First-principles data

| Formula | Space group | Functional | Result |
|---|---|---|---|
| Al2P | C2/m, no. 12 | hybrid DFT (HSE06) | electronic DOS in a window of about ±0.4 eV centered on the Fermi energy 0.345 states/eV per atom |
| BaSrAlTaO6 | F-43m | DFT (PBEsol) | bulk modulus 180 GPa |